Calculated properties

According to HSE06, Mn substituting for Cd (site 2 of 3) in MgCdS2 [P3m1] (1 in 9) has a calculated largest E_g near the Fermi energy of 2.686 eV, a calculated E_gap (HOMO-LUMO) of 2.686 eV, a total spin moment m_s of the cell of 5 μ_B and a maximum local spin moment of 4.465 μ_B.

At the r²SCAN+D3(BJ)-ATM level, a neutral native rubidium interstitial in elpasolite Rb2NaInF6 (30-atom cell) (remark: doubtful: a missing or small moment may come from starting with too little spin, or none) shows a calculated largest E_g near the Fermi energy of 4.888 eV and a calculated E_gap (HOMO-LUMO) of 0.000 eV.

According to HSE06, P substituting for Si in Ge5Si [R32] (1 in 8) has a calculated largest E_g near the Fermi energy of 0.452 eV and a calculated E_gap (HOMO-LUMO) of 0.000 eV.

At the HSE06 level, tetragonal F5 K2 Na1 O1 Ti1 [I4mm] shows a calculated largest E_g near the Fermi energy of 6.108 eV and a calculated E_gap (HOMO-LUMO) of 6.108 eV.

At the HSE06 level, a substitutional potassium impurity at the cesium site in tetragonal Cs1 P3 Zn4 [P4/mmm] (1 in 4) shows a calculated largest E_g near the Fermi energy of 0.915 eV and a calculated E_gap (HOMO-LUMO) of 0.915 eV.

According to HSE06, a substitutional niobium impurity at the silicon site in tetragonal silicon(IV) sulfide [I-42d] (1 in 8) has a calculated largest E_g near the Fermi energy of 1.770 eV, a calculated E_gap (HOMO-LUMO) of 1.770 eV, a total spin moment m_s of the cell of 1 μ_B and a maximum local spin moment of 0.625 μ_B.

According to r²SCAN+rVV10, MgPb3S3Se [P1] has a calculated largest E_g near the Fermi energy of 0.985 eV and a calculated E_gap (HOMO-LUMO) of 0.985 eV.

According to HSE06, the neutral oxygen interstitial in trigonal As1 Br6 Cd1 Tl1 [P312] (27-atom cell) has a calculated largest E_g near the Fermi energy of 2.341 eV and a calculated E_gap (HOMO-LUMO) of 2.341 eV.